DFT results

## thermal ALD of TiAl on Al-terminated γ-TiAl(110) from Ti(N(CH3)2)3Cp, then AlH(CH3)2, doses: 10 Pa for 2 s then 100 Pa for 10 s, with 5 s purges
a mean-field microkinetic model on RPBE//rev-vdW-DF2 (worse than guessing on published processes) results
remark: this model missed its lab check; the model has no sink for the precursor's carbon, so any that stays limits growth; no growth of TiAl, with solid TiC favoured; that may be false, as this functional puts deposition too far uphill
net GPC (Al, 100 °C): 0.00 atoms/nm²
net GPC (Ti, 100 °C): 0.00 atoms/nm²